DFT results

B1 silicon carbide by r2SCAN (remark: doubtful: it includes the strain energy of another functional's geometry) -> energy relative to the P3m1 structure 835.7 meV/atom